Calculated properties

According to r2SCAN+SOC, orthorhombic PbSbY2Zr2 [Imma] has a calculated bandgap energy of 0.00 eV. At the vdW-DF3-opt2 level, WHf2S5Te [P3m1] shows an atomic volume of 20.9 Å³/atom. At the DFT-r2SCAN level, monoclinic LiO6RuY2 [P21/c] (remark: not the ground state; doubtful) shows an electron effective mass m* of 1.92 m_0. At the DFT-HSE06 level, Y3OsZn2 [P4/mmm] shows a density of electronic states g(E) within roughly 0.2 eV on either side of the Fermi level of 0.613 states/eV per atom, a shear modulus (VRH average) of 45.19 GPa, an isotropic Young's modulus in the Voigt–Reuss–Hill (VRH) scheme of 113.4 GPa, an elastic stiffness coefficient c11 of 150.1 GPa, an elastic stiffness coefficient c12 of 45.84 GPa and an elastic stiffness coefficient c13 of 54.25 GPa.